First-principles data

InGaZnO4 in the amorphous phase, O atom (bonded to 1 In and 2 Ga; 2.78 Å from the defect) at an O vacancy holding one H (charge -1; as H on metal; the missing O was bonded to 3 In and 1 Zn; nearest metals Zn at 1.7 Å, In at 2.0 Å, In at 2.3 Å, In at 2.3 Å and Zn at 3.0 Å) by DFT-r2SCAN (remark: such values missed their lab check; a learned potential made the glass; it may ionize in a larger cell; metals trap two of the electrons, and in HSE06 such forms are almost never as stable as charge +1) -> oxygen-17 quadrupolar coupling C_Q 4.11 MHz, asymmetry ηQ of the quadrupole coupling tensor 0.53
alpha-quartz silicon dioxide, Sc at the Si position (Sc_Si), net charge +1, spin quantum number 1, approx. C1 local symmetry by PBEsol on HSE06 geometries (remark: a lower, rearranged state exists) -> combined contribution of all oxygen atoms to the net spin magnetisation 2.02 electrons, combined contribution of all scandium atoms to the net spin magnetisation -0.01 electrons, combined contribution of all silicon atoms to the net spin magnetisation 0.00 electrons